Calculated properties

TM predicts that cubic MgScCu2 [Fm-3m] (remark: doubtful: it includes the strain energy of another functional's geometry) has a formation energy per atom of -0.14 eV per atom.
HSE gives orthorhombic RuSn4 [Ccce] (remark: doubtful: it includes the strain energy of another functional's geometry) a formation energy per atom of -0.09 eV per atom.
PET-OMat-S (machine-learned potential) gives trigonal CoNi3Cu2 [P3m1] a formation energy per atom of 0.01 eV per atom.
WC gives tetragonal Y4InSe2S [I4/mmm] (remark: doubtful: it includes the strain energy of another functional's geometry) a formation energy per atom of -1.58 eV per atom.
r²SCAN+D3(BJ) predicts that monoclinic Nb2VS6 [Cm] has a formation energy per atom of -1.23 eV per atom.
GGA-PBEsol gives monoclinic LaTl2BiSe4 [P2/m] a formation energy per atom of -0.90 eV per atom.
r²SCAN gives tetragonal TaPt [P4/mmm] a formation energy per atom of -0.69 eV per atom.
r²SCAN gives tetragonal Ni3AlTe4 [I-42m] a formation energy per atom of -0.20 eV per atom.
r²SCAN gives orthorhombic CaPtP [Pmc2_1] a formation energy per atom of -1.29 eV per atom.
SOGGA11 predicts that rhombohedral SrCa2Ni9 [R-3m] (remark: doubtful: it includes the strain energy of another functional's geometry) has a formation energy per atom of -0.03 eV per atom.
N12 predicts that a 2D sheet of rhombohedral TiSe2 [R-3m] (1-layer slab) (remark: doubtful: it includes the strain energy of another functional's geometry) has a formation energy per atom of -1.06 eV per atom.
HSE gives MgZn2Al2 [I4/mmm] (remark: doubtful: it includes the strain energy of another functional's geometry) a formation energy per atom of 0.00 eV per atom.
HSE predicts that hexagonal TiAg2 [P6/mmm] (remark: doubtful: it includes the strain energy of another functional's geometry) has a formation energy per atom of 0.17 eV per atom.
MACE-MPA-0 (machine-learned potential) predicts that monoclinic Ti3InN [C2/m] has a formation energy per atom of -0.86 eV per atom.
PET-OMAD-S (machine-learned potential) predicts that triclinic Mo2RuTe4 [P-1] has a formation energy per atom of -0.25 eV per atom.
r²SCAN gives ScIn3Bi2O4 [Amm2] a formation energy per atom of -1.40 eV per atom.
PET-OMAD-S (machine-learned potential) predicts that monoclinic Sr2Cd2P3 [C2/m] has a formation energy per atom of -0.75 eV per atom.
TM gives tetragonal LaCuAuGe2 [I-4m2] (remark: doubtful: it includes the strain energy of another functional's geometry) a formation energy per atom of -0.63 eV per atom.
HSE predicts that monoclinic InAuNiSn [C2/m] (remark: doubtful: it includes the strain energy of another functional's geometry) has a formation energy per atom of -0.23 eV per atom.
AM05 gives orthorhombic CaMgIn [Pnma] a formation energy per atom of -0.34 eV per atom.
GGA-PBEsol predicts that tetragonal CaAuZn3 [I4mm] has a formation energy per atom of -0.36 eV per atom.
AM05 gives tetragonal BaAu3Ge [I4mm] (remark: doubtful: it includes the strain energy of another functional's geometry) a formation energy per atom of -0.47 eV per atom.
DFT-LDA gives tetragonal Hf2FePdSb2 [I-42d] a formation energy per atom of -0.69 eV per atom.
PET-OMAD-S (machine-learned potential) gives HfTa4N4 [I4/m] a formation energy per atom of -1.23 eV per atom.
DFT-LDA predicts that Sb4SSeTe4 [Cm] (remark: doubtful: it includes the strain energy of another functional's geometry) has a formation energy per atom of -0.14 eV per atom.
revTPSS gives tetragonal K2MgSnTe4 [I-42m] (remark: doubtful: it includes the strain energy of another functional's geometry) a formation energy per atom of -0.81 eV per atom.
PET-OMat-S (machine-learned potential) predicts that YMnC2 [P63/mmc] has a formation energy per atom of -0.25 eV per atom.
PET-OMAD-S+D3(BJ) (machine-learned potential) gives orthorhombic Ba2PdTe [Imma] a formation energy per atom of -0.93 eV per atom.
r²SCAN+D3(BJ) gives orthorhombic SrAuZn [Pnma] a formation energy per atom of -0.60 eV per atom.
rMS-RPBEl gives Ba4SbAs3 [P1] (remark: doubtful: it includes the strain energy of another functional's geometry) a formation energy per atom of -1.04 eV per atom.
PET-OMAD-S (machine-learned potential) gives MgY8S4 [I4/m] a formation energy per atom of -1.28 eV per atom.
DFT-LDA gives AsNbO4 [P-1] (remark: doubtful: it includes the strain energy of another functional's geometry) a formation energy per atom of -2.27 eV per atom.